Simulation summary

formula & space group & case & theory & remark & result \\
\hline
InGaZnO4 (space group R3m) doped with 3.1×10²¹ cm⁻³ Br on 6.25% of the O sites & - & separate Ga and Zn layers, neutral dopants (periodic supercell), site neighbored by 1 Ga and 3 Zn, pristine r2SCAN lattice, site symmetry 3m, spin-orbit coupling excluded & HSE06 on r2SCAN geometries & not checked against measurements; the structure may be peculiar to so small a cell & Fermi level above the conduction band edge (undoped host with as many electrons in rigid bands) 2.006 eV; density of states at the Fermi level (undoped host with as many electrons in rigid bands) 3.2e+21 per eV per cm³ \\
rutile GeO2 & P42/mnm, #136 & cobalt-for-germanium substitution (Co_Ge), total spin moment of 2 μB in the -1 charge state and 3 μB in the -2 charge state, with a metastable structure in the -1 charge state & DD-r2SCAN & a lower electronic state was found; such values missed their lab check & emission width at 0 K (hole capture at charge -2) 0.65 eV \\
alpha-quartz SiO2(0001) carrying 9.7 geminal silanols per square nanometre & - & band of the rock of CH3 bonded to Si (the highest in wavenumber of 3 such; 3 modes per cell) at the reacting site after the step O-H* + SiMe3(NMe2) → O-SiMe3* + HNMe2, simulation cell of 1.4 nm² & rev-vdW-DF2 & not checked against measurements; the product may have lower forms & infrared intensity (per cell, field normal to the surface) 97 km/mol \\
amorphous Ga-Zn-O with Ga:Zn = 5:1 & - & O atom (bonded to 3 Ga; 3.09 Å from the defect) at interstitial H (charge -1; as a hydroxyl; nearest metals Ga at 2.4 Å, Ga at 2.5 Å, Ga at 2.9 Å, Ga at 3.0 Å and Ga at 3.2 Å) & LAK on r2SCAN geometries & such values missed their lab check; a learned potential made the glass; metals trap two of the electrons; includes a lasting rearrangement of the glass & quadrupole coupling C_Q of ¹⁷O 5.47 MHz \\
surface reaction SiI4_ads → SiI3_ads + I_ads on NiSi(010) terminated by both Ni and Si atoms (axis convention b < a < c) & - & - & r2SCAN+rVV10//rev-vdW-DF2 & the same calculation in rev-vdW-DF2 missed its lab check; it probably has a faster way to split; an earlier saddle may be higher; a reactant or product has no intact minimum & energy of the transition state relative to the gas-phase reactant -2.88 eV \\
Mg/Nb co-doped tetragonal HfO2 (P42/nmc) with 6.25% Mg and 12.5% Nb on the cation sites & - & unstressed, disorder represented by a single Hf26Nb4Mg2O64 quasirandom cell & r2SCAN+rVV10 & not checked against measurements; the tetragonal cell is distorted, and is tetragonal only on average & shortest edge of the pseudocubic cell 5.026 Å; middle edge of the pseudocubic cell 5.047 Å; longest edge of the pseudocubic cell 5.179 Å \\
SiH3Cl* → SiH3* + Cl* on the Si-terminated NbSi2(10-12) surface with 7.8 CH3O/nm² preadsorbed & - & A = 1.53 nm² & harmonic transition-state theory on rev-vdW-DF2 & this method missed its lab check on clean surfaces' barriers; the surface itself rearranges; an adsorbed state may be short-lived; it may split as it lands; the saddle has no imaginary mode on a rigid slab; the layer rearranges into a higher form than its reference, and a lower one may exist; the barrier may be too low, as DFT didn't follow the whole path & log10 of the forward rate constant in s⁻¹ (200 °C) -8.9; log10 of the forward rate constant in s⁻¹ (300 °C) -5.7; log10 of the forward rate constant in s⁻¹ (400 °C) -3.4 \\
reaction intermediate for cleavage of the Ga–O bond in GaCl2(H2O)-OGa(OH)2(H2O) (Ga2O3 cluster model) by HCl in aqueous solution & - & 3 further explicit waters, etchant at 1 mol/L, its parts already together, a path on which the metal first binds the new group; at this point: with the bond whole and a new group other than water on the metal & B3LYP-D4/C-PCM & - & Ga-O distance (bond to the leaving group) 1.889 Å \\
cubic SrTiO3 & Pm-3m, #221 & cobalt-for-strontium substitution (Co_Sr) & DD-RSH-CAM & a charge may not be stable; this method missed its lab check & highest stable charge 3 e \\
amorphous In-Ga-O with In:Ga = 2:1 & - & O atom (bonded to 3 In and 1 Ga; 2.87 Å from the defect) at an O vacancy holding one H (charge -1; as H on metal; the missing O was bonded to 3 In and 1 Ga; nearest metals In at 1.9 Å, Ga at 2.1 Å, In at 2.1 Å, In at 2.6 Å and In at 3.3 Å) & r²SCAN & such values missed their lab check; a learned potential made the glass; the structure isn't a minimum in HSE06; it may ionize in a larger cell; metals trap two of the electrons, and in HSE06 such forms are almost never as stable as charge +1 & quadrupole coupling C_Q of ¹⁷O -3.23 MHz; field-gradient asymmetry η 0.83 \\
(100)-oriented Si0.5Ge0.5 with a bare surface (tilted dimers, p(2×2) superstructure) & - & Cl atom (bonded to Si; Cl-Si 2.20 Å) of intact adsorbed Si2Cl6, adsorbed at an areal density of 0.82/nm² & PBEsol ΔSCF on r2SCAN+rVV10 geometries & not checked against measurements; one random arrangement of the alloy; at best metastable, as a reacted form is lower & core-level Cl 2p3/2 binding-energy shift (relative to Cl bonded to Si in gaseous Si2Cl6) -3.27 eV \\
GaSb & F-43m & in tension along [221], other stresses relaxed & RPBE & - & true tensile stress (at 15% tensile strain) 7.08 GPa; true tensile stress (at 17.5% tensile strain) 7.28 GPa; true tensile stress (at 18.8% tensile strain) 7.18 GPa; true tensile stress (at 20% tensile strain) 6.85 GPa \\